When LaMg2P2 (P-3m1) is calculated with r²SCAN, quasi-harmonic to first order, the r²SCAN orientation-averaged coefficient of linear thermal expansion at 300 K is 11.2 ×10⁻⁶ K⁻¹, the linear thermal expansivity α averaged from 300 K to 1000 K using the r2SCAN meta-GGA is 12.2 ×10⁻⁶ K⁻¹, the thermodynamic Gruneisen parameter γ_th at T = 300 K from the r2SCAN meta-GGA is 1.43 and the r2SCAN thermal pressure coefficient at 300 K is 2.41 MPa/K.
When titanite-type CaAlTaO5 is calculated with HSE, the computed E_g is 5.58 eV.
We ran r²SCAN on Li3Au13 (1 1 1) (Im-3m) and found that its E_vac − E_F is 4.78 eV.
We ran HSE on BaZn(BO3)F (P-6) (carriers: both) and found that its HSE06 minimum direct CB1–CB2 splitting near the CBM is 2.44 eV, its smallest vertical energy difference, up to 5 eV, between the electron band and the next band near the conduction band edge in HSE06 is 2.44 eV, its hole mass m_h along the lowest-mass direction with the HSE06 hybrid functional is 1.84 m_0, its largest principal hole effective mass (HSE06) is 7.66 m_0, its hole density-of-states effective mass (HSE06) is 3.29 m_0 and its assured HSE06 hole DOS effective mass is 3.29 m_0.
When pyrochlore Nd2Hf2O7 is calculated with r²SCAN, the shear modulus is 100 GPa and the Young's modulus is 254 GPa.
When Ba3Tm4O9 (R32) is calculated with DD-r²SCANH (remark: 4f levels left out), the computed E_g is 5.84 eV.
When La3Cu2In3 (0 1 0) (Cmcm) is calculated with r²SCAN, the E_surf is 0.68 J m-2.
When Sb3Te2S2 (C2/m) is calculated with r²SCAN+rVV10, the volume per atom is 29.4 A^3/atom.
We ran Meep, on r²SCAN on Ni2B (I4/mcm) and found that its ER of the wire-grid polarizer (WGP) at 365 nm is 23.7 dB and its wire-grid transmittance T at λ = 365 nm is 65 %.
When Nb3Al2N (P4132) is calculated with r²SCAN, the ΔE_f is -0.80 eV/atom.
When Sr2GaN (Pnma) is calculated with r²SCAN, the volume per atom is 24.5 A^3/atom.
When Nb3GaC (Cmcm) is calculated with r²SCAN, the relative width of the superconducting gap distribution on the Fermi surface in r2SCAN, with any spin-orbit coupling correction is 62 %, the intrinsic London penetration depth from r²SCAN, with any correction for spin-orbit coupling is 73 nm, the intrinsic coherence length ξ_0 (r²SCAN, SOC-corrected where applicable) is 194 nm, the λ_ep⟨(ħω)²⟩ in r²SCAN, including any correction for spin–orbit coupling is 440 meV² and the Allen-Dynes logarithmic average frequency ω_ln (r2SCAN, any SOC correction included) is 20.7 meV.
When the (110) surface of CuZn2AlSe4 (I-4) is calculated with r²SCAN (remark: may be polar), the E_surf is 0.54 J m-2.
We ran r²SCAN on alpha-Sr2CrO4 (I4/mmm) and found that its density ρ is 5.38 g/cc, its E_hull (compound itself excluded from the hull) is 7 meV atom⁻¹ and its DOS at E_F is 0.24 per eV per atom.
We ran GGA-PBEsol on Ca2YSe3 (P-3m1) (wavelength: 633, thickness: 10) and found that its a* is -3, its CIELAB b* is -19, its CIELAB chroma is 20, its solar absorptance of a flat surface is 65 %, its daylight transmittance at a film thickness of 10 nm is 91 % and its spectral bandwidth of optical hyperbolicity is 0.48 eV.
We ran r²SCAN, for the best-conducting or the mean polarisation on Sr5Hg2 (C2/c) and found that its energy of the lowest-lying plasmon mode for the most conducting or the mean polarization is 4.11 eV.